When NbPt3 (P63/mmc) (on the lattice of NbIr3) is calculated with DFT-PBEsol, the ρph(300 K) in the ab plane is 43.22 micro-ohm cm, the c-axis ρe-ph at 300 K is 42.76 micro-ohm cm, the electron-phonon interaction constant lambda is 0.381 and the electron mean free path at 300 K is 5.866 nm.

When FrAlO₂ (No. 227) is calculated with r2SCAN0, the average volume per atom is 16.9 A^3/atom.

We ran optB88-vdW on RuCo₄Al₅ (No. 123) and found that its calculated bandgap is 0.00 eV.

We ran DFT-PBEsol on In₂Al₅As₆Sb (No. 160) ((0001) in-plane biaxial strain of -2.25%) and found that its E(ε) − E(0) is 9.932 meV per atom and its half-trace of the in-plane stress tensor (compression negative) is -2.995 GPa.